Calculated properties

crystal & system & functional & remark & non-dissociative adsorption energy (negative if bound) [eV] \\
\hline
clean Ru(0001) & bis(ethylcyclopentadienyl)ruthenium adsorbed on a full inhibitor layer of hexanethiol (bound by HexSH → C6H13S* + ½ H2; 5.7 per nm²), less one molecule per cell,, 1.57 nm² cell & rev-vdW-DF2//r2SCAN+rVV10 & not checked against measurements & -0.50 \\
amorphous SiO₂ surface with an OH density of 4.1 nm⁻² & MoO2Cl2 adsorbed on a full inhibitor layer of ethanol (bound by EtOH + OH* → C2H5O* + H2O; 3.4 per nm²), 1.45 nm² cell & optB88-vdW//r2SCAN+rVV10 & not checked against measurements; one patch of a glass that a learned potential made; the slab has a lower form & -0.72 \\
amorphous Si3N4 with 4.3 NH2 and 4.3 NH per nm² & (ethylcyclopentadienyl)(pyrrolyl)ruthenium adsorbed on a full inhibitor layer of acetylacetone (enol) (bound by Hacac + NH2* → C5H7O2* + NH3; 3.4 per nm²), less one molecule per cell,, 1.16 nm² cell & r2SCAN+rVV10 & not checked against measurements; one patch of a glass that a learned potential made; the slab has a lower form & -0.87 \\
bare Mo(110) & MoCl5 adsorbed on a full inhibitor layer of methanethiol (bound by MeSH → CH3S* + ½ H2; 7.8 per nm²), 1.54 nm² cell & r2SCAN+rVV10 & not checked against measurements; the adsorbed precursor is ionized, so this holds only at about one per cell & -2.62 \\
clean W(110) & tricarbonyl(trimethylenemethane)ruthenium adsorbed on a full inhibitor layer of butanethiol (bound by BuSH → C4H9* + S* + ½ H2; 2.7 per nm²), less one molecule per cell,, 1.48 nm² cell & optB88-vdW//r2SCAN+rVV10 & not checked against measurements; the inhibitors move aside, over an unknown barrier & -3.47 \\
clean TiN(100) & dicarbonyl(methylcyclopentadienyl)(nitrosyl)molybdenum adsorbed, 1.16 nm² cell & rev-vdW-DF2//r2SCAN+rVV10 & not checked against measurements & -2.28 \\
amorphous HfO₂ surface with an OH density of 6.7 nm⁻² & bis(cyclopentadienyl)dimethylhafnium adsorbed on a full inhibitor layer of (dimethylamino)trimethylsilane (bound by SiMe3(NMe2) + H* → SiC3H9* + C2H7N; 2.5 per nm²), 1.19 nm² cell & optB88-vdW//r2SCAN+rVV10 & not checked against measurements; one patch of a glass that a learned potential made & -1.01 \\
amorphous Al₂O₃ surface with an OH density of 7.2 nm⁻² & acetylacetone (enol) adsorbed, 1.11 nm² cell & HSE06-D3(BJ)//r2SCAN+rVV10 & not checked against measurements; one patch of a glass that a learned potential made; the slab has a lower form & -1.39 \\
clean Cu(111) & (cyclopentadienyl)tris(dimethylamido)hafnium adsorbed on a full inhibitor layer of ethanol (bound by EtOH → C2H5O* + ½ H2; 4.7 per nm²), 1.48 nm² cell & r2SCAN+rVV10 & not checked against measurements & -0.57 \\